DFT results

* ZnO in P63mc, wurtzite structure, in biaxial tension in (11-20), equal strains in the plane, free along its normal: HSE06 on r2SCAN geometries (remark: on a coarse k-mesh that may miss the band edges) band gap at the r2SCAN maximum stress 1.30 eV
* Si₃N₄ in P31c, α-Si3N4-type structure, in tension along [10-10], other stresses relaxed: HSE06 on r2SCAN geometries (remark: on a coarse k-mesh that may miss the band edges) band gap at the r2SCAN maximum stress 2.80 eV